prereaction complex for gas-phase formation of InCl3 and HF from InCl2F and HCl by protonolysis, multiplicity: singlet / ωB97X-D3(BJ) / d(In–F) for the bond broken by the reaction: 1.98 angstrom / Mayer bond order of the reaction's scissile In–F bond: 0.73 / d(H–Cl) for the bond broken by the reaction: 1.31 angstrom / Mayer bond order of the reaction's scissile H–Cl bond: 0.89 / separation of the indium and chlorine atoms between which the reaction forms a bond: 2.70 angstrom / In–Cl Mayer BO (bond made in the reaction): 0.35
post-reactive complex for InF3 + SiCl4 → InClF2 + SiCl3F (ligand exchange, gas phase), multiplicity: singlet / ωB97X-D3(BJ) / d(In–F) for the bond broken by the reaction: 2.36 angstrom / Mayer bond order of the reaction's scissile In–F bond: 0.14 / d(Si–Cl) for the bond broken by the reaction: 5.15 angstrom / Mayer bond order of the reaction's scissile Si–Cl bond: 0.00 / separation of the indium and chlorine atoms between which the reaction forms a bond: 2.28 angstrom / In–Cl Mayer BO (bond made in the reaction): 1.07